Computed values

Within PBE, GaP (R-3m, rhombohedral) is found to have an a of 3.883 Å and a cell parameter along the c axis of 19.30 Å.
Within PBEsol, MgSnO3 (C2/m) is found to have an a of 12.68 Å, a b-axis lattice constant of 3.227 Å, a cell parameter along the c axis of 6.244 Å, a theoretical density of 5.150 g/cc, an average nearest-neighbour interatomic distance of 1.964 Å and an angle β between the conventional lattice vectors a and c of 105.5 degrees.
Within PBE, Ag2CaNI (P4/mmm) is found to have an a of 4.533 Å, a cell parameter along the c axis of 5.056 Å, a theoretical density of 6.340 g/cc, an average nearest-neighbour interatomic distance of 2.507 Å and a mean separation ⟨d⟩ between calcium and its 2 closest neighbors of 2.528 Å.
Ta substituting for Nb in NbMoN2 (Pmm2) (1 in 8) was studied in r2SCAN, where its a equals 2.856 Å, its b-axis lattice constant equals 2.907 Å, its cell parameter along the c axis equals 5.034 Å, its mean dopant-site bond length (CN = 6) equals 2.190 Å and its relative change in volume per atom equals -0.018 %.
Substitutional Hf (11-fold site) in Ti (P6/mmm, hexagonal) (dopant: Hf, 11.1%) was studied in PBEsol, where its a equals 4.560 Å, its cell parameter along the c axis equals 2.821 Å, its mean dopant-site bond length (CN = 11) equals 2.888 Å and its relative change in volume per atom equals 3.326 %.
Within PBE, a substitutional Br impurity at the S site (site 3 of 3) in 6H-ZnS (P6₃mc, hexagonal) (dopant: Br, 16.7%) is found to have an a of 3.864 Å, a cell parameter along the c axis of 20.13 Å, a mean dopant-site bond length (CN = 4) of 2.783 Å and a relative change in volume per atom of 7.442 %.
Within PBEsol, a substitutional Y impurity at the Zn site in zinc-blende ZnO (substitution level 1/16) is found to have an a of 4.601 Å, a mean dopant-site bond length (CN = 4) of 2.131 Å and a relative change in volume per atom of 3.390 %.
ordered InP₀.₅Sb₀.₅ (R3m, rhombohedral) was studied in r2SCAN, where its a equals 4.403 Å and its cell parameter along the c axis equals 21.68 Å.
Within PBEsol, Si₄C (Cm, monoclinic) is found to have an a of 6.053 Å, a b-axis lattice constant of 3.495 Å and a cell parameter along the c axis of 14.99 Å.
A substitutional I impurity at the Te site in NiAs-type CrTe (dopant: I, 16.7%) was studied in PBEsol, where its a equals 4.079 Å, its cell parameter along the c axis equals 6.041 Å, its mean dopant-site bond length (CN = 6) equals 2.865 Å and its relative change in volume per atom equals 3.439 %.
Sb substituting for Te in SnGeSeTe (Pmn21) (12.5% Sb) was studied in rev-vdW-DF2, where its a equals 4.127 Å, its b-axis lattice constant equals 11.50 Å, its cell parameter along the c axis equals 4.684 Å, its mean dopant-site bond length (CN = 6) equals 3.149 Å and its relative change in volume per atom equals -0.627 %.
Within PBEsol, ordered Ga₀.₃₇₅Al₀.₆₂₅P (P3m1, trigonal) is found to have an a of 7.705 Å and a cell parameter along the c axis of 6.332 Å.
A substitutional Cl impurity at the Br site in a sheet of MoAsBr (substitution level 1/12) was studied in PBEsol, where its a equals 3.234 Å, its thickness excluding van der Waals radii equals 3.575 Å, its mean dopant-site bond length (CN = 3) equals 2.413 Å and its relative change in area per atom equals -0.499 %.
Within r2SCAN, MoSiC₂ (P6₃mc, hexagonal) is found to have an a of 3.108 Å and a cell parameter along the c axis of 11.13 Å.
Within PBEsol, a substitutional P impurity at the Si site (next to 4 Ge) in Si₂CGe (Pmm2, orthorhombic) (dopant: P, 12.5%) is found to have an a of 3.384 Å, a b-axis lattice constant of 7.098 Å, a cell parameter along the c axis of 9.891 Å, a mean dopant-site bond length (CN = 4) of 2.315 Å and a relative change in volume per atom of -0.834 %.
A substitutional Ti impurity at the vanadium site in MoHfV₂O₈ (Cmmm, orthorhombic) (substitution level 1/4) was studied in PBE, where its a equals 6.637 Å, its b-axis lattice constant equals 6.660 Å, its cell parameter along the c axis equals 6.072 Å, its mean dopant-site bond length (CN = 6) equals 1.995 Å and its relative change in volume per atom equals 0.753 %.